Simulation summary

alpha-aluminium oxide (space group R3̄c, No. 167), Al-site As, spin-polarized, total moment 1 μB at charge state -3 and 0 μB at charge state -4, not the lowest-energy structure but a metastable one at charge state -4 by DD-r2SCAN (remark: one charge is never the lowest (negative U); an unsure charge correction; such barriers missed their lab check, and real ones can be far lower) => Eb,n (classical, CC diagram, q = -3 before capture) 0.01 eV, non-radiative electron-capture barrier by Marcus theory, starting from charge state -3 0.01 eV
α-quartz silicon dioxide (space group P3₂21, No. 154), B at an interstitial site, spin-polarized, total moment 1 μB at charge state 0 and 0 μB at charge state -1, not the lowest-energy structure but a metastable one at charge state 0 by r2SCAN (remark: one charge is never the lowest (negative U); one vibration describes it poorly; such barriers missed their lab check, and real ones can be far lower) => classical barrier to hole trapping by the defect in charge state -1, from configuration-coordinate curves 2.12 eV, activation barrier for capture of a hole at charge -1, Marcus model 0.59 eV